DFT results

Task: estimate the r2SCAN-D4//ωB97X-D3(BJ) result for the gas-phase dissociation TeO2Cl → TeO2 + Cl (remark: not checked against measurements).
Answer: bond dissociation energy at 0 K 1.40 eV

Q: What does ωB97M-V//ωB97X-D3(BJ) give for the gas-phase dissociation i-Si4H10 → Si(SiH3)3 + H (remark: not checked against measurements)?
A: The bond dissociation energy at 0 K is 3.60 eV.

Task: estimate the r2SCAN-D4//ωB97X-D3(BJ) result for the gas-phase dissociation B(tBu)Cl2 → BCl2 + tBu (remark: not checked against measurements).
Answer: bond dissociation energy at 0 K 3.66 eV

Task: estimate the r2SCAN-D4//ωB97X-D3(BJ) result for the gas-phase dissociation MoCl2(NCMe) → MoCl2 + MeCN (NCMe: acetonitrile) (remark: not checked against measurements).
Answer: bond dissociation energy at 0 K 1.92 eV

Q: What does B2GP-PLYP-D3(BJ)//ωB97X-D3(BJ) give for the gas-phase dissociation Al(iBu) → Al + iBu (remark: not checked against measurements)?
A: The bond dissociation energy at 0 K is 2.76 eV.

Task: estimate the B2GP-PLYP-D3(BJ)//ωB97X-D3(BJ) result for bond scission in a free RhO(OH) molecule to form RhO and OH (remark: not checked against measurements).
Answer: bond dissociation energy at 0 K 3.06 eV

Q: What does PBE0-D3(BJ)//ωB97X-D3(BJ) give for the reaction ReO₃Cl(g) → ReO₃(g) + Cl(g) (remark: not checked against measurements)?
A: The bond dissociation energy at 0 K is 4.22 eV.

Task: estimate the PBE0-D3(BJ)//ωB97X-D3(BJ) result for the reaction InH₃(AsH₃)(g) → InH₂(AsH₃)(g) + H(g) (remark: not checked against measurements).
Answer: bond dissociation energy at 0 K 2.96 eV

Task: estimate the PBE0-D3(BJ)//ωB97X-D3(BJ) result for the reaction TaCl₄(NH₂)(g) → TaCl₃(NH₂)(g) + Cl(g) (remark: not checked against measurements).
Answer: bond dissociation energy at 0 K 3.90 eV

Q: What does ωB97M-V//ωB97X-D3(BJ) give for the reaction RhBr₃(g) → RhBr₂(g) + Br(g) (remark: not checked against measurements; a ground state's spin is unsure)?
A: The bond dissociation energy at 0 K is 1.57 eV.

Q: What does PBE0-D3(BJ)//ωB97X-D3(BJ) give for the gas-phase dissociation GeMeF2 → GeF2 + CH3 (remark: not checked against measurements)?
A: The bond dissociation energy at 0 K is 1.08 eV.

Q: What does PBE0-D3(BJ)//ωB97X-D3(BJ) give for the gas-phase dissociation BMeI → BI + CH3 (remark: not checked against measurements)?
A: The bond dissociation energy at 0 K is 3.24 eV.

Task: estimate the ωB97M-V//ωB97X-D3(BJ) result for the reaction SiH(NH₂)(g) → Si(NH₂)(g) + H(g) (remark: not checked against measurements).
Answer: bond dissociation energy at 0 K 3.24 eV

Task: estimate the r2SCAN-D4//ωB97X-D3(BJ) result for the gas-phase dissociation FeCl2(CO)4 → FeCl2(CO)3 + CO (remark: not checked against measurements; a ground state's spin is unsure).
Answer: bond dissociation energy at 0 K 1.66 eV

Task: estimate the ωB97M-V//ωB97X-D3(BJ) result for the gas-phase dissociation FeF2(CO)2 → FeF(CO)2 + F (remark: not checked against measurements; a ground state's spin is unsure).
Answer: bond dissociation energy at 0 K 4.70 eV

Q: What does CCSD(T)//ωB97X-D3(BJ) give for the gas-phase dissociation RuCl2(CO) → RuCl(CO) + Cl (remark: not checked against measurements; a ground state's spin is unsure)?
A: The bond dissociation energy at 0 K is 3.33 eV.

Task: estimate the PBE0-D3(BJ)//ωB97X-D3(BJ) result for the gas-phase dissociation GeMe2Cl → GeMe2 + Cl (remark: not checked against measurements; a structure keeps a stray imaginary mode).
Answer: bond dissociation energy at 0 K 3.26 eV

Q: What does PBE0-D3(BJ)//ωB97X-D3(BJ) give for bond scission in a free Ru(C₄H₆)(CO)₃ molecule to form Ru(C₄H₆)(CO)₂ and CO (ligand: butadiene) (remark: not checked against measurements)?
A: The bond dissociation energy at 0 K is 1.82 eV.

Q: What does CCSD(T)//ωB97X-D3(BJ) give for the reaction LaHCl₂(g) → LaHCl(g) + Cl(g) (remark: not checked against measurements)?
A: The bond dissociation energy at 0 K is 5.29 eV.

Task: estimate the PBE0-D3(BJ)//ωB97X-D3(BJ) result for bond scission in a free AsO(OH) molecule to form AsO and OH (remark: not checked against measurements).
Answer: bond dissociation energy at 0 K 3.87 eV

Q: What does CCSD(T)//ωB97X-D3(BJ) give for the gas-phase dissociation AsOBr → AsBr + O (remark: not checked against measurements)?
A: The bond dissociation energy at 0 K is 5.16 eV.

Task: estimate the PBE0-D3(BJ)//ωB97X-D3(BJ) result for the gas-phase dissociation AuCl → Au + Cl (remark: not checked against measurements).
Answer: bond dissociation energy at 0 K 2.91 eV

Q: What does CCSD(T)//ωB97X-D3(BJ) give for the reaction MoCl₃Br(g) → MoCl₂Br(g) + Cl(g) (remark: not checked against measurements; some of this molecule's thresholds have a large triples correction)?
A: The bond dissociation energy at 0 K is 3.36 eV.

Q: What does B2GP-PLYP-D3(BJ)//ωB97X-D3(BJ) give for the reaction ZrF₂Cl₂(g) → ZrFCl₂(g) + F(g) (remark: not checked against measurements)?
A: The bond dissociation energy at 0 K is 6.56 eV.